Computed values

| formula | symmetry | system | functional | remark | result |
|---|---|---|---|---|---|
| KY(BH4)4 (potassium yttrium borohydride) | Cmcm | - | r²SCAN | has imaginary modes | wavenumber of the most imaginary phonon mode -110 cm-1; ω_max 2588 cm-1; frequency of the highest longitudinal optical (LO) mode at the Γ point 2588 cm-1 |
| ordered Mg0.5Hg0.5S | Cm | - | r²SCAN + spin-orbit coupling | - | undoped electrical conductivity over relaxation time at 900 K 0.00072 ×10¹⁸ per Ω m s |
| TaOBr3 | C2/m | at 300 K | r²SCAN+rVV10 | - | 50% thermal conductivity accumulation frequency at 100 nm grain size 113 cm-1; 90% thermal conductivity accumulation frequency at 100 nm grain size 625 cm-1 |
| Ge2Ta2O7 | Cmc21 | valence-band holes | HSE06 + spin-orbit coupling | - | thermopower at 900 K for a doping level of 1e+18 cm⁻³ 739 μV/K; thermopower at 900 K for a doping level of 1e+19 cm⁻³ 540 μV/K; thermopower at 900 K for a doping level of 1e+20 cm⁻³ 344 μV/K; thermopower at 900 K for a doping level of 1e+21 cm⁻³ 167 μV/K |
| Sr2Pd3O8 | R-3m | - | r²SCAN | - | atomic volume 14.0 A^3/atom |
| CaLa4Si3O13 | P63 | - | r²SCAN | - | rms vibrational amplitude of calcium along a single axis at T = 298 K 0.091 Å; rms vibrational amplitude of lanthanum along a single axis at T = 298 K 0.072 Å; rms vibrational amplitude of silicon along a single axis at T = 298 K 0.067 Å; rms vibrational amplitude of oxygen along a single axis at T = 298 K 0.097 Å |
| LaVO4 (lanthanum vanadate) | I41/a | evaluated at temperature T = 300 K | r²SCAN | - | ω at 50% κ_ph accumulation 67 cm-1; ω at 90% κ_ph accumulation 227 cm-1 |
| Fe6AlGe | P4/mmm | - | r²SCAN | - | Fe phonon band center 210 cm-1; Al phonon band center 311 cm-1; Ge phonon band center 183 cm-1 |